When La3Ag8Zn3 (C2/m) is calculated with DFT-r2SCAN, the states at the Fermi level is 0.56 per eV per atom.
When Ni2Th2Te (C2/m, no. 12) is calculated with DFT-r2SCAN, the states at the Fermi level is 0.33 per eV per atom.
We ran DFT-r2SCAN on CaCoGe3 (Cmmm) and found that its states at the Fermi level is 0.48 per eV per atom.
We ran DFT-r2SCAN on InCo2La2 (Pbam, no. 55) and found that its states at the Fermi level is 0.69 per eV per atom.
We ran DFT-r2SCAN on Y2RhSi2 (P4/mbm) and found that its states at the Fermi level is 0.47 per eV per atom.
When Ga2Mg3Sr2 (C2/m, no. 12) is calculated with DFT-r2SCAN, the states at the Fermi level is 0.50 per eV per atom.
We ran r2SCAN+U+rVV10 on VAuI6 (C2/m, no. 12) and found that its states at the Fermi level is 0.43 per eV per atom.
We ran DFT-r2SCAN on LaRhPtGa2 (P4/nmm) and found that its states at the Fermi level is 0.43 per eV per atom.
We ran DFT-r2SCAN on Sc4CaO6 (Cmcm, no. 63) and found that its states at the Fermi level is 0.32 per eV per atom.
When IrNi2S4 (Imma, no. 74) is calculated with DFT-r2SCAN, the states at the Fermi level is 0.60 per eV per atom.
When La3CaS4 (Cmmm, no. 65) is calculated with DFT-r2SCAN, the states at the Fermi level is 0.44 per eV per atom.
When Al3MnY (Pnma, no. 62) is calculated with DFT-r2SCAN, the states at the Fermi level is 0.44 per eV per atom.